When orthorhombic InBi2AgSe5 (space group No. 36) is calculated with r2SCAN+SOC, the r2SCAN+SOC band gap is 0.65 eV.